Computed values

Calculations on an M-phase (P21/c) ZrO2 (001) film with 6 layers of metal ions and vacuum on both sides (2×1 in-plane supercell, bare slab, 1 Ta replacing Zr plus 1 N replacing O in a 54 Å² cell, dopants in the topmost cation layer) with LDA on r2SCAN+rVV10 geometries (remark: the same calculation in r2SCAN+rVV10 missed its lab check) yield an energy of segregation from the centre of the film (negative if favourable) of -0.629 eV per Ta.